formula & symmetry & system & theory & remark & result \\
\hline
Al$_{4}$AsS$_{3}$ & I4/mmm & - & DFT-LDA & - & formation energy from the elements -0.66 eV atom⁻¹ \\
Zn2Si2As3P & C2 & - & r2SCAN meta-GGA & - & ε$_{∞}$ (isotropic average) 10.59; long-wavelength refractive index n$_{∞}$ averaged over polarisation directions 3.254 \\
KSeO$_{4}$ & P-1 & - & OFR2 & - & atomic volume 16.5 Å³ per atom \\
LiLa$_{2}$AuO$_{2}$Se$_{2}$ & P-4m2 & - & AM05 & - & hole effective mass (harmonic mean over directions) 0.476 m_e \\
NiSbTe & P3m1 & - & BEEF-vdW & - & average DOS within approximately ±0.2 eV of the Fermi level 0.413 states/eV per atom; ⟨v$_{F}$⟩ 7.162 10⁵ m/s \\
AuCuInGaTe2Se2 & P1 & - & PET-OMat-S (machine-learned potential) & - & atomic volume 28.2 Å³ per atom \\
Cs$_{2}$InGaSe$_{4}$ & C2 & - & PBEsol+D3(BJ) & - & calculated bandgap 2.19 eV \\
Ca$_{2}$CdZnSe$_{4}$ & R3m & - & r2SCAN+D4 & - & calculated minimum direct band gap 1.667 eV \\
LiTiRhPb & F-43m & uniaxial strain ∥ [001]: +1% & r2SCAN meta-GGA & - & minimum optical phonon frequency ω$_{min}$ at the Γ point (imaginary modes negative) 160.2 cm-1; ε$_{∞}$ (isotropic average) 21.26; long-wavelength refractive index n$_{∞}$ averaged over polarisation directions 4.610 \\
Ti$_{3}$SSe$_{5}$ & P3m1 & - & r2SCAN+rVV10 & - & formation energy from the elements -1.36 eV atom⁻¹ \\
MgMnPt$_{4}$Au$_{2}$N$_{2}$ & I4/mmm & - & HSE06 hybrid DFT & not the ground state & atomic volume 14.1 Å³ per atom \\
MoGeO$_{2}$ & C2/m & (010) plane strained biaxially by -3%, remaining dimensions unchanged & HSE06 hybrid DFT & - & average DOS within approximately ±0.2 eV of the Fermi level 0.245 states/eV per atom; ⟨v$_{F}$⟩ 7.512 10⁵ m/s; energy relative to the unstrained structure 26.51 meV/atom; avg. in-plane stress (+ = tension) -13.36 GPa \\
WRuAl2 & Amm2 & - & HSE06 hybrid DFT & - & atomic volume 14.4 Å³ per atom \\
Mg$_{3}$Ir$_{2}$Cu & Cmmm & - & PET-OMat-S (machine-learned potential) & - & atomic volume 15.2 Å³ per atom \\
CaCd$_{4}$Zn$_{2}$ & I4/mmm & - & GGA-PBEsol & - & formation energy from the elements -0.14 eV atom⁻¹ \\
Li$_{2}$AgAsS$_{4}$ & I-42m & - & GGA-PBEsol & - & elastic constant C$_{13}$ 33.74 GPa; elastic constant C$_{33}$ 45.05 GPa; elastic constant C$_{44}$ 14.87 GPa; Poisson's ratio (Voigt–Reuss–Hill average) 0.351; longitudinal sound speed in the polycrystalline material 4.238 km s⁻¹; transverse sound velocity v$_{t}$ of the polycrystalline aggregate 2.033 km s⁻¹ \\
SrCa2As2 & P-3m1 & -1.2% biaxial strain in the (0001) plane & GGA-PBEsol & - & minimum optical phonon frequency ω$_{min}$ at the Γ point (imaginary modes negative) 96.62 cm-1; ε$_{∞}$ (isotropic average) 7.442; long-wavelength refractive index n$_{∞}$ averaged over polarisation directions 2.728 \\
Nb$_{2}$Mn$_{3}$Si & R-3m & - & r2SCAN meta-GGA & - & magnetization M 0.70 Bohr magnetons per atom \\
Mg2Zn3Se4Te & R3m & -3.6% uniaxial strain along [1-100] & HSE06 hybrid DFT & - & atomic volume 25.3 Å³ per atom \\
CsRbHgO$_{2}$ & I4mm & - & AM05 & - & hole effective mass (harmonic mean over directions) 1.671 m_e \\
Cd2Zn2SSe3 & R3m & - & GGA-PBEsol & doubtful & ε$_{∞}$ (isotropic average) 7.640; long-wavelength refractive index n$_{∞}$ averaged over polarisation directions 2.764 \\
TiSiO4 & P2/c & - & GGA-PBEsol & - & formation energy from the elements -2.94 eV atom⁻¹ \\
TiZrSn$_{2}$As$_{2}$ & P4mm & - & GGA-PBEsol & without LO-TO splitting & top zone-centre optical mode 240 cm-1 \\
Rb$_{2}$LaYTe$_{4}$ & P2/m & - & DFT-LDA & - & atomic volume 36.2 Å³ per atom \\